trigonal GaGeAsS (space group P3m1) was studied in HSE06, where its electronic permittivity equals 8.05, its refractive index equals 2.84, its birefringence equals 0.519, its reflectance below the gap equals 0.229 and its electronic polarisability equals 15.5 Å³ per formula unit. Within r²SCAN+rVV10, Sr2ZnBiSb (space group Cmc21) (at 600 K) is found to have a lattice thermal conductivity of 0.63 W/(m K), an isotopically pure lattice thermal conductivity of 0.63 W/(m K), a lattice thermal conductivity in 100 nm grains of 0.55 W/(m K), a lattice thermal diffusivity of 0.49 mm²/s, an isochoric heat capacity of 1.27 MJ/(m³ K) and a heat capacity weighted anharmonic linewidth percent of frequency of 6.7. Within r²SCAN+U, orthorhombic MnSe2O5 (space group Pbcn) is found to have a rms displacement along one axis at 0 K (Mn) of 0.046 Å, a rms displacement along one axis at 0 K (Se) of 0.041 Å and a rms displacement along one axis at 0 K (O) of 0.066 Å. Within r2SCAN, antiperovskite InSc3N is found to have a mean linear thermal expansion (100 K) of 4.2 ppm/K, a mean linear thermal expansion (200 K) of 7.4 ppm/K, a mean linear thermal expansion (300 K) of 8.7 ppm/K, a mean linear thermal expansion (400 K) of 9.3 ppm/K, a mean linear thermal expansion (500 K) of 9.6 ppm/K and a mean linear thermal expansion (700 K) of 10.0 ppm/K. Mobile holes (h⁺) in rhombohedral ScF3 (space group R-3c) was studied in HSE06 with spin–orbit coupling (remark: The holes are so heavy that they may hop rather than move in bands, which the calculation assumes), where its Seebeck coefficient at 900 K (doping 1e+18 per cm³) equals 915 μV/K, its Seebeck coefficient at 900 K (doping 1e+19 per cm³) equals 717 μV/K, its Seebeck coefficient at 900 K (doping 1e+20 per cm³) equals 518 μV/K and its Seebeck coefficient at 900 K (doping 1e+21 per cm³) equals 320 μV/K. Within r2SCAN, monoclinic Ti2Zr2C3 (space group C2/m) is found to have a formation energy of -0.93 eV/atom. Within r²SCAN with spin–orbit coupling, CB electrons in tetragonal Hg2CuBS4 (space group I-4) (remark: The undoped crystal's own electrons and holes change the coefficient by 10 μV/K or more up to 10¹⁸ per cm³ at 600 K and up to 10¹⁹ at 900 K, and the second set's often at heavier doping and lower temperature too. Those values hang on the gap, and on giving electrons and holes the same relaxation time. r2SCAN usually makes a gap too narrow. HSE06 gives these bands a gap of 1.27 eV) is found to have a Seebeck coefficient at 600 K (doping 1e+18 per cm³) of -304 μV/K, a Seebeck coefficient at 600 K (doping 1e+19 per cm³) of -158 μV/K and a Seebeck coefficient at 600 K (doping 1e+20 per cm³) of -91 μV/K. Within r2SCAN, BaMg2Si2O7 (space group C2/c) is found to have a formation energy of -3.15 eV/atom.